First-principles data

A surface O atom (bonded to 3 W; level with the surface's top heavy atom; one of 8 alike) of W(110) with one threefold-site O atom per two top-layer W atoms (2×1 periodicity) was studied in r²SCAN+rVV10, where its shortest bond length O-W equals 2.04 Å and its longest bond length O-W equals 2.07 Å.